Computed values

[r2SCAN meta-GGA] SnIrLa3 (201) surface (Pnma): surface energy = 0.81 J/m2
[HSE06 hybrid DFT] chalcopyrite SnMgAs2: theoretical least direct gap = 1.25 eV, density = 4.40 g/cm³, energy above competing phases = -38 meV/atom
[anisotropic Eliashberg theory in r2SCAN] BaRhIn4 (Pmma): superconducting temperature by anisotropic Eliashberg theory in r2SCAN, with any correction for spin-orbit coupling = 0.0 K
[MPB, on r2SCAN with the gap of HSE06] La2ZrO5 (Pnma): least pitch of two waveguides at 532 nm = 995 nm